Calculated properties

[RPBE] intergranular diffusion of Zn in fcc Rh along the (321)[-111] symmetric tilt CSL boundary (Σ7) (remark: the same calculation in r2SCAN missed its lab check; may depend on the cell's width): minimum activation energy over directions, referenced to bulk diffusion = -1.58 eV, activation energy in the easiest direction minus the bulk value, plus the segregation energy = -1.72 eV